Compound	Case	Theory	Remark	Equilibrium defect charge state for EF at the orthorhombic HfO2 VBM [e]	Lowest-formation-energy charge state at the CBM of orthorhombic HfO2 [e]
an O vacancy near the interface of orthorhombic HfO2(100) on amorphous SiO2	1.9 Å into the amorphous SiO2 from interface 1, at a site bonded to 2 Si	HISS	one site in one model; shallow levels aren't counted; the defect moves or rebonds away from this site	2	0.00